DFT results

Calculations on H_i near the Si₃N₄/Al₀.₂₅Ga₀.₇₅N interfaces (polar faces of Al₀.₂₅Ga₀.₇₅N) (1.4 Å into the amorphous Si3N4 from interface 1, the metal face, (0001), of Al0.25Ga0.75N against Si3N4, bonded to 1 N at charge +1, bonded to 1 Si at charge -1, Fermi level at the VBM of Al0.25Ga0.75N, against H2 molecules) with HISS (remark: one site in one model; not checked against measurements) yield a formation energy, charge state +1 of -3.32 eV.
With r²SCAN, we obtain for an O atom (bonded to 4 Zn at 1.94 to 2.08 Å) in a-InGaZnO (In:Ga:Zn = 1:1:4) (defect-free, melt-quenched sample 4) (remark: such values missed their lab check; a learned potential made the glass; the sign means little, as η is near 1) a ¹⁷O quadrupole coupling constant (C_Q) of 3.38 MHz and an electric-field-gradient (EFG) asymmetry η of 0.94.
Calculations on a Pt_Hf center in monoclinic ordered Hf₀.₅Zr₀.₅O₂ (Pc) (total magnetization (μB): 1 for q = -5, 0 for q = -6) with r²SCAN (remark: it has rearranged away from the named sites; one charge is never the lowest (negative U); an unsure charge correction; such barriers missed their lab check, and real ones can be far lower) yield a classical activation energy for electron capture at charge -5, from the CC diagram of 0.00 eV and an activation barrier for capture of an electron at charge -5, Marcus model of 0.00 eV.
Calculations on the reaction O-H* + SiHCl3 → O-SiHCl2* + HCl on amorphous Al₂O₃ surface with an OH density of 7.2 nm⁻² (1.11 nm² surface unit cell) with r2SCAN+rVV10 (remark: one patch of a glass that a learned potential made; other bonds change too; the slab has a lower form) yield a product-state length of the newly formed Si–O bond of 1.57 Å.
With ωB97M-V//ωB97X-D3(BJ), we obtain for the gas-phase dissociative ionization e⁻ + MoSCl2 → MoSCl⁺ + Cl + 2 e⁻ (remark: not checked against measurements) a thermodynamic energy threshold E_thr at 0 K of 12.37 eV.
Calculations on the asymmetric 61.9° grain boundary (1 -5 5)/(-7 -1 1) (Σ17) in fcc Al with r²SCAN (remark: not checked against measurements; sensitive to the k-points) yield an EGB of 0.46 J/m^2.
Calculations on GaN in the flat-layer P6_3/mmc-type hexagonal structure (planarity imposed), 8.33% of cation sites occupied by Sc (film constrained in plane to the (0001) net of the wurtzite phase, equibiaxial strain -3%, alloy modeled by one Ga₄₄Sc₄N₄₈ SQS) with HSE06 on r2SCAN+rVV10 geometries (remark: not checked against measurements) yield an energy above the wurtzite film of 630.3 meV per formula unit.
Calculations on the 10 O atoms (those within 4 Å of the defect) at interstitial H (charge -1; as H on metal; nearest metals Ga at 1.5 Å, Ga at 2.7 Å, In at 2.8 Å, Ga at 3.0 Å and Ga at 3.0 Å) in a-InGaZnO (In:Ga:Zn = 1:2:1) with r²SCAN (remark: not checked against measurements; a learned potential made the glass; usually not the lowest form at this charge; includes a lasting rearrangement of the glass; without the cell's charged background, about 0.2 eV higher per unit of positive charge) yield a mean initial-state chemical shift in O 1s binding energy with respect to the same sites in the defect-free host of -0.01 eV.
With r2SCAN+rVV10, we obtain for the reaction Hf(NMe2)* + F* + HNMe2(g) → Hf(NMe2)2* + HF(g) at a top Hf atom (originally bonded to 5 F and 1 O) on non-crystalline HfO₂ with 6.7 F atoms per square nanometre (surface unit cell of 1.19 nm²) (remark: not checked against measurements; one patch of a glass that a learned potential made; the surface is metastable, as it has a lower form) a reaction energy of ligand uptake of 0.80 eV.
Calculations on gaseous BHF (name: fluorohydridoboron) with CCSD(T)//ωB97X-D3(BJ) (remark: not checked against measurements) yield a vertical ionization energy of 9.17 eV, an electron affinity at the fixed neutral geometry of 0.06 eV, an adiabatic EA of 0.34 eV and a VDE (anion) of 0.65 eV.
With r2SCAN+rVV10//rev-vdW-DF2, we obtain for the bond scission of adsorbed CH₂CHCHCH₂O that gives CH₂CHCHCH₂* and O* on ruthenium (101̄1) (remark: not checked against measurements) a reaction energy for separately adsorbed reactants and products of -0.89 eV.
Calculations on the etch step (*Ge)3GeCl + HF(g) → (*Ge)3GeF + HCl(g) (HF replacing Cl) on Cl-terminated Ge(111) (one Cl per surface Ge atom) (1.25 nm² supercell) with rev-vdW-DF2//r2SCAN+rVV10 (remark: r2SCAN+rVV10 missed its lab check on barriers) yield an E(TS) − E(adsorbed reactants) of 1.04 eV, a transition state energy ETS referenced to the free reactants of 0.91 eV and an E(TS) − E(adsorbed products) of 0.74 eV.